Computed values

Calculations on LiNaBF5 (C2/c) with r²SCAN+D3(BJ) (remark: doubtful: it includes the strain energy of another functional's geometry) yield a formation energy referenced to the I41/amd phases of Li2BF5 and Na2BF5 of -1.429 meV/atom.